r2SCAN+rVV10 run on monoclinic Cl2HgTeZn (space group P21/m, monoclinic), spin polarization neglected finished: calculated least direct gap = 2.26 eV